First-principles data

Calculations on the reaction Al* + 3 F* + 3 iPrOH(g) → Al vacancy + Al(OiPr)3(g) + 3 HF(g) at a top Al atom (originally bonded to 5 F) on α-AlF3(01-12) at its fivefold site (1.92 nm² cell) with ωB97M-V//r2SCAN+rVV10 (remark: r2SCAN+rVV10 missed its lab check on which materials etch) yield an overall reaction energy per atom removed of 6.88 eV.
With rev-vdW-DF2//r2SCAN+rVV10, we obtain for the reaction Ca* + 2 F* + Zn(C2H5)2(g) → Ca vacancy + CaF(C2H5)(g) + ZnF(C2H5)(g) at a top Ca atom (originally bonded to 7 F) on (111) CaF2 (in-plane supercell area: 1.52 nm2) (remark: r2SCAN+rVV10 missed its lab check on which materials etch) an overall reaction energy per atom removed of 7.53 eV.
Calculations on the reaction Co* + 2 Hhfac(g) → Co(hfac)2(g) + H2(g) at the added Co atom (originally bonded to 3 Co) on Co(0001) with an adatom (in-plane supercell area: 1.31 nm2) with rev-vdW-DF2//r2SCAN+rVV10 (remark: not checked against measurements; another spin state is close in energy) yield an overall reaction energy per atom removed of -0.19 eV.
With r2SCAN+rVV10, we obtain for the reaction Zr* + 4 F* + 4 SiH4(g) → Zr vacancy + ZrH4(g) + 4 SiH3F(g) at a top Zr atom (originally bonded to 6 F) on β-phase ZrF4(-111) (in-plane supercell area: 1.80 nm2) (remark: this method missed its lab check on which materials etch) an overall reaction energy per atom removed of 7.81 eV.
With ωB97M-V//r2SCAN+rVV10, we obtain for the reaction Sc* + 3 F* + 3 iPrOH(g) → Sc vacancy + Sc(OiPr)3(g) + 3 HF(g) at a top Sc atom (originally bonded to 5 F) on ScF3(100) surface at its five-coordinated site (in-plane supercell area: 1.62 nm2) (remark: r2SCAN+rVV10 missed its lab check on which materials etch; includes a rearrangement of the surface; the vacancy's form may be peculiar to r2SCAN+rVV10) an overall reaction energy per atom removed of 7.01 eV.
With rev-vdW-DF2//r2SCAN+rVV10, we obtain for the reaction Pb* + 2 F* + NH3(g) → Pb vacancy + PbF2(NH3)(g) at a top Pb atom (originally bonded to 7 F) on β-phase PbF2(111) (in-plane supercell area: 1.35 nm2) (remark: not checked against measurements; the vacancy's form may be peculiar to r2SCAN+rVV10) an overall reaction energy per atom removed of 2.44 eV.
With ωB97M-V//r2SCAN+rVV10, we obtain for the reaction Zr* + 4 F* + H2(g) → Zr vacancy + ZrHF3(g) + HF(g) at a top Zr atom (originally bonded to 6 F) on β-phase ZrF4(-111) (in-plane supercell area: 1.80 nm2) (remark: r2SCAN+rVV10 missed its lab check on which materials etch) an overall reaction energy per atom removed of 4.86 eV.
Calculations on the etch reaction MnCl2(s) + 2 H(Me2amd)(g) → Mn(Me2amd)2(g) + 2 HCl(g) (Me2amd = N,N'-dimethylacetamidinate) of bulk MnCl2 crystal in R-3m with RPBE//r2SCAN+rVV10 (remark: only r2SCAN+rVV10 has a lab check's verdict) yield an overall reaction energy per atom removed of 2.17 eV.
With RPBE//r2SCAN+rVV10, we obtain for the etch reaction PdCl2(s) + CH3CN(g) → PdCl2(CH3CN)(g) of bulk PdCl2 crystal in Pnnm (remark: only r2SCAN+rVV10 has a lab check's verdict) an overall reaction energy per atom removed of 0.46 eV.
With rev-vdW-DF2//r2SCAN+rVV10, we obtain for the reaction W* + 6 CO(g) → W(CO)6(g) at the added W atom (originally bonded to 4 W) on W(110) with an adatom (in-plane supercell area: 1.77 nm2) (remark: not checked against measurements) an overall reaction energy per atom removed of -5.95 eV.
With r2SCAN+rVV10, we obtain for the etch reaction SnF4(s) + 3 CF3COOH(g) → SnF(CF3COO)3(g) + 3 HF(g) of bulk SnF4 crystal in I4/mmm an overall reaction energy per atom removed of 1.75 eV.
Calculations on the reaction Ba* + 2 F* + HCl(g) → Ba vacancy + BaFCl(g) + HF(g) at a top Ba atom (originally bonded to 7 F) on (111) BaF2 (in-plane supercell area: 1.48 nm2) with rev-vdW-DF2//r2SCAN+rVV10 (remark: r2SCAN+rVV10 missed its lab check on which materials etch) yield an overall reaction energy per atom removed of 5.30 eV.
Calculations on the etch reaction GaF3(s) + 2 CH3CN(g) → GaF3(CH3CN)2(g) of bulk GaF3 in R-3c with ωB97M-V//r2SCAN+rVV10 (remark: only r2SCAN+rVV10 has a lab check's verdict) yield an overall reaction energy per atom removed of 1.14 eV.
With HSE06-D3(BJ)//r2SCAN+rVV10, we obtain for the reaction Ni* + 2 F* + HI(g) → Ni vacancy + NiFI(g) + HF(g) at a top Ni atom (originally bonded to 5 F) on (110) NiF2 (in-plane supercell area: 1.20 nm2) (remark: r2SCAN+rVV10 missed its lab check on which materials etch) an overall reaction energy per atom removed of 4.37 eV.
Calculations on the reaction In* + 3 F* + DME(g) → In vacancy + InF3(DME)(g) (DME = 1,2-dimethoxyethane) at a top In atom (originally bonded to 6 F) on InF3(01-12) (1.17 nm² cell) with HSE06-D3(BJ)//r2SCAN+rVV10 (remark: not checked against measurements) yield an overall reaction energy per atom removed of 3.31 eV.
Calculations on the reaction Y* + 3 F* + PMe3(g) → Y vacancy + YF3(PMe3)(g) at a top Y atom (originally bonded to 3 O and 3 F) on Y2O3(111) (bixbyite, Ia-3, fluorinated surface, 3.1 F/nm²) (in-plane supercell area: 1.94 nm2) with HSE06-D3(BJ)//r2SCAN+rVV10 (remark: not checked against measurements) yield an overall reaction energy per atom removed of 7.28 eV.